As2S3 (P-1), sheet, 1 layer by PET-MAD-S 1.6+D3(BJ) (machine-learned potential) -> cleavage energy 0.29 J/m2